## L12 NbRu3 in Pm-3m, (311) surface, 7.0 Å film
HSE06 results
computed band gap E_g: 0.0 eV
experiment: bulk NbRu3 (phase not stated): band gap = 0 eV (a metal, no gap)